Calculated properties

vdW-DF-cx run on tetragonal Mo4Si10V [I4/mmm] (remark: doubtful: it includes the strain energy of another functional's geometry) finished: formation enthalpy = -0.51 eV atom⁻¹
AM05 run on tetragonal InLuTe2 [I4/mcm] (remark: doubtful: it includes the strain energy of another functional's geometry) finished: formation enthalpy = -0.66 eV atom⁻¹
MACE-MPA-0 (machine-learned potential) run on rhombohedral CrN5Nb4 [R-3m] finished: formation enthalpy = -0.84 eV atom⁻¹
DFT (PBE) run on orthorhombic Co3Hf2NiZr6 [C222] finished: formation enthalpy = -0.29 eV atom⁻¹
PET-MAD-S 1.6 (machine-learned potential) run on monoclinic AlBN2 [Cm] finished: formation enthalpy = -1.07 eV atom⁻¹
DFT (PBE) run on monoclinic C5Si11 [Pm] finished: formation enthalpy = 0.50 eV atom⁻¹
DFT (PBEsol) run on Pb8S3Se5 [Pm] finished: formation enthalpy = -0.54 eV atom⁻¹
PET-OMat-S (machine-learned potential) run on tetragonal Al2NiRu [P4/mmm] finished: formation enthalpy = -0.69 eV atom⁻¹
MACE-MPA-0 (machine-learned potential) run on monoclinic Al2As3Ga [Cm], 39% unlike-species pairs, Cm ordering finished: formation enthalpy = -0.44 eV atom⁻¹
PBE+U run on KCoSiO4 [Cc] finished: formation enthalpy = -2.33 eV atom⁻¹
DFT (PBEsol) run on A15 V3Si [Pm-3n] finished: formation enthalpy = -0.52 eV atom⁻¹ [measured: formation enthalpy -36 kcal/mol (298 K)]
DFT (PBEsol) run on cubic HfO6Sr2Ti [Fm-3m] finished: formation enthalpy = -3.38 eV atom⁻¹
MACE-MPA-0 (machine-learned potential) run on orthorhombic ordered Mg0.6Zn0.4O [Immm] finished: formation enthalpy = -2.27 eV atom⁻¹
DFT-LDA run on SrFCl [P4/nmm] finished: formation enthalpy = -3.54 eV atom⁻¹
PET-OMat-S (machine-learned potential) run on monoclinic Al2Ga2N3Sb [Pm] finished: formation enthalpy = -0.30 eV atom⁻¹
SevenNet-l3i5 (machine-learned potential) run on NaAlGa [P4/nmm] finished: formation enthalpy = -0.13 eV atom⁻¹
PBE+D3(BJ) run on trigonal tin monophosphide [P-3m1] finished: formation enthalpy = -0.02 eV atom⁻¹
r2SCAN meta-GGA run on cubic lithium sulphide [Pn-3m] finished: formation enthalpy = -1.16 eV atom⁻¹ [measured: Li2S (Fm-3m): formation enthalpy -1.541 eV/atom (298 K)]
SCAN run on orthorhombic HfNb2O8Zr [C222] (remark: doubtful: it includes the strain energy of another functional's geometry) finished: formation enthalpy = -3.24 eV atom⁻¹
optB88-vdW run on tetragonal CGeSi14 [P-42m] (remark: doubtful: it includes the strain energy of another functional's geometry) finished: formation enthalpy = 0.08 eV atom⁻¹
r2SCAN meta-GGA run on orthorhombic HfO6Pb2Zr [Pmm2] (remark: doubtful: it includes the strain energy of another functional's geometry) finished: formation enthalpy = -2.82 eV atom⁻¹
DFT (PBE) run on rhombohedral C3Si3Sn2Ti2 [R3m] finished: formation enthalpy = 0.35 eV atom⁻¹
r2SCAN meta-GGA run on orthorhombic ordered RuGe0.5Si0.5 [Pmn2_1] (remark: doubtful: it includes the strain energy of another functional's geometry) finished: formation enthalpy = -0.38 eV atom⁻¹
vdW-DF-cx run on trigonal Se8SnVZr2 [P-3m1] (remark: doubtful: it includes the strain energy of another functional's geometry) finished: formation enthalpy = -0.95 eV atom⁻¹